Calculated properties

formula  symmetry  case  theory  remark  result
trisilylamine adsorbed on Mo(110), with half a layer of O in threefold hollows (2×1)  -  adsorbed without dissociation, 0.89/nm²  r²SCAN+rVV10  not checked against measurements; at best metastable, as a reacted form is lower in r2SCAN+rVV10  E_slab+ads − E_slab − E_ads,free -1.04 eV
adsorbate-free amorphous Al2O3  -  HfCl4 adsorbed, slab cell with a surface area of 1.11 nm²  r²SCAN+rVV10  one patch of a glass that a learned potential made  molecular adsorption energy, E(surface + molecule) − E(surface) − E(molecule) -3.08 eV
Cl-covered Si(001)-2×1  -  reaction P(SiH3)3(g) + Cl* → P(SiH3)2* + SiH3Cl(g) (exchange with a surface group; the two bonds swap partners) at a surface Ge atom next to Ge, 2.36 nm² cell  transition-state theory on r²SCAN+rVV10  not checked against measurements  common logarithm of the rate constant in s⁻¹ for the adsorbed reactant to cross the barrier at 800 °C 4.8
oxygen vacancy (V_O) close to the interface between amorphous HfO2 and amorphous In3GaZn2O8  -  distance to interface 2 = 2.8 Å, in a-In3GaZn2O8, nearest neighbors 3 × In, 1 × Zn  HSE06  one site in one model; the glass itself may hold the carrier; a lower structure may be missing; this method missed its lab check; includes rebonding  ΔQ between the relaxed geometries of charge states +2 and 0 13.7 amu^½ Å
the gas-phase reaction AsMe2(CF3) → AsMe2 + CF3  -  -  CCSD(T)//PBE0-D3(BJ)  -  enthalpy of bond dissociation at 298 K 283.6 kJ/mol
SiMe4 adsorbed on bare rutile TiO2(110)  -  coverage 0.87 per nm², intact  HSE06-D3//r²SCAN+rVV10  not checked against measurements; depends on the slab's thickness  E_slab+ads − E_slab − E_ads,free -0.98 eV
tantalum disilicide  P6222  vacancy-assisted Ge migration, substituting for Si, as a complex with a vacant Si site  RPBE on r²SCAN geometries  the same calculation in r2SCAN missed its lab check  Q at fixed vacancy concentration 0.67 eV
amorphous In-Ga oxide (In:Ga = 1:1)  -  In atom (with a share of the trapped electrons; neighbours O at 2.14, 2.17, 2.20 and 2.32 Å; nearest metal In at 3.04 Å; 5.16 Å from the defect) at interstitial H (charge -1; as a hydroxyl; nearest metals In at 2.4 Å, Ga at 2.5 Å, In at 2.5 Å, In at 2.7 Å and Ga at 3.0 Å)  LAK ΔSCF on r²SCAN geometries  not checked against measurements; a learned potential made the glass; metals trap two of the electrons, and in HSE06 such forms are almost never as stable as charge +1; includes a lasting rearrangement of the glass; without the cell's charged background, about 0.2 eV higher per unit of positive charge  core-electron binding energy shift ΔCEBE of In 3d from the In mean in the defect-free film -0.59 eV
wurtzite zinc(II) oxide  -  Cu_Zn-In_Zn complex, charge state 0  r²SCAN  such values missed their lab check, which had only other elements  Zn 2p ΔBE (initial state, defective minus perfect crystal, 2-atom average at 2.9 Å from the defect center) 0.02 eV; initial-state ΔBE(Zn 2p) vs. defect-free crystal (single atom at r = 3.8 Å from defect center) 0.15 eV; Zn 2p ΔBE (initial state, defective minus perfect crystal, 2-atom average at 4.0 Å from the defect center) -0.07 eV; Zn 2p ΔBE (initial state, defective minus perfect crystal, 2-atom average at 4.3 Å from the defect center) -0.08 eV; initial-state ΔBE(Zn 2p) vs. defect-free crystal (single atom at r = 4.6 Å from defect center) 0.15 eV
substitutional Ta at the Ni site of the Σ5 (310)[001] symmetric tilt grain boundary in CsCl-type NiAl  -  areal solute density 1/0.78 nm⁻²  PBEsol  not checked against measurements  solute binding energy at the most stable site relative to a substitutional site in bulk NiAl, negative if bound -2.02 eV
adsorbed CF3COOH on bare Cu(111)  -  adsorbed without dissociation, 1.14/nm²  rev-vdW-DF2  -  closest bonding distance of adsorbate O to surface Cu 2.18 angstrom
perovskite SrTiO3 with 2 La for Sr and 2 Ga for Ti in 8 formula units  -  one quasi-random cell, stress-free, space group Amm2  HSE06 on r²SCAN+rVV10 geometries  not checked against measurements; its symmetry isn't settled  calculated energy band gap 3.56 eV